DFT results

Sc4AsTeSeS [P2/m] | r²SCAN | mean distance from the As site to its 6 nearest neighbours 2.699 Å
LaTlInAsSe4 [P2/m] | r²SCAN | mean distance from the As site to its 6 nearest neighbours 2.782 Å
Sr2LuAsO6 [C2/m] | r²SCAN | mean distance from the As site to its 6 nearest neighbours 1.842 Å